Computed values

At the r2SCAN+rVV10 level, the reaction Si2H6(g) + H* → Si2H5* + H2(g) (exchange with a surface group; the molecule's Si atom gives one of its own H atoms to the leaving group, and takes the surface's) at a surface Sn atom next to Ge on H-passivated Ge(001)-(2×1) (2.56 nm² cell) shows a ZPE contribution to the surface reaction barrier E_a, referenced to the adsorbed reactant of -0.12 eV, a ZPE correction to the transition state energy, referenced to the separated reactants of -0.08 eV, a ZPE correction to the adsorption energy of the unreacted adsorbed state of 0.04 eV and a ΔE_ZPE of the overall reaction, from separated reactants to separated products of -0.08 eV. According to RPBE on r2SCAN geometries, Be on C's site in Ta2C [P-3m1] (rich limits set by the pure elements or spontaneous vacancies, ignoring other compounds) (remark: not checked against measurements) has a dissolution energy of Be from bulk Be (Ta-rich) of 1.32 eV and a dissolution energy of Be from bulk Be (C-rich) of 3.30 eV. According to r2SCAN+rVV10, Zr substituting for Hf at the 180° domain wall on (010) in ferroelectric orthorhombic (Pca2_1) Hf0.5Zr0.5O2 (with the tetragonal pattern kept and the polar layers in register, cations ordered in planes that alternate along c, at -1% biaxial strain across the polar axis, charge 0, defect at (0, 0, 0) of the non-polar parent's cell, one defect per 53 Å² of wall, wall moving with oxygen staying in its cation tetrahedron) (remark: not checked against measurements) has an activation energy of the single wall step that crosses the defect, taken in the easier direction of 0.062 eV, a domain-wall step barrier through the defect, harder direction of 0.100 eV, a highest overall energy barrier for domain-wall motion past the defect in the easier direction of 0.125 eV, an overall barrier to wall passage through the defect, higher-barrier direction of 0.132 eV and a pristine-wall migration barrier for the same area of wall of 0.097 eV. According to LDA, the bilayer of MoSSe (S-Mo-Se from the bottom) over MoSSe (Se-Mo-S from the bottom) along the sliding path from AbA BcB to AbA CaC (at +2% biaxial strain, sites lettered from the bottom, anions in capitals) (remark: not checked against measurements; the LDA lacks long-range dispersion) has an interlayer binding energy E_b of 13.78 meV/Å^2.